DFT results

DFT-r2SCAN run on BaSr9Be4Ti2N12 [P4/nmm] finished: modulus of rigidity = 31 GPa, tensile modulus = 83 GPa
r2SCAN+rVV10 run on Tl2S [P63/mmc] finished: modulus of rigidity = 9 GPa, tensile modulus = 24 GPa
DFT (LDA) run on monoclinic Hf6Cd4Tl2N3 [C2/m, monoclinic] finished: modulus of rigidity = 69 GPa, tensile modulus = 176 GPa
DFT-r2SCAN run on rhombohedral AcWN3 [R3m, rhombohedral] finished: modulus of rigidity = 77 GPa, tensile modulus = 200 GPa
DFT-r2SCAN run on trigonal TlVTeO6 [P-31c, trigonal] finished: modulus of rigidity = 24 GPa, tensile modulus = 63 GPa
r2SCAN+rVV10 run on tetragonal ZnIn2S4 [P4_122, tetragonal] finished: modulus of rigidity = 27 GPa, tensile modulus = 74 GPa
DFT-r2SCAN run on tetragonal ZnSnN2 [P-4m2, tetragonal] finished: modulus of rigidity = 71 GPa, tensile modulus = 185 GPa
r2SCAN+rVV10 run on tetragonal SrAg2Au4 [I4/mmm, tetragonal] finished: modulus of rigidity = 26 GPa, tensile modulus = 71 GPa
DFT-r2SCAN run on tetragonal Re3OsAl4Si4 [P4mm, tetragonal] finished: modulus of rigidity = 149 GPa, tensile modulus = 366 GPa
r2SCAN+rVV10 run on tetragonal TaVO4 [I4_1md, tetragonal] finished: modulus of rigidity = 107 GPa, tensile modulus = 280 GPa
DFT-r2SCAN run on cubic Fe3Co8Ni12B6 [Fm-3m, cubic] finished: modulus of rigidity = 106 GPa, tensile modulus = 276 GPa
DFT-r2SCAN run on orthorhombic Li2MgSiS4 [Pmn2_1, orthorhombic] finished: modulus of rigidity = 19 GPa, tensile modulus = 51 GPa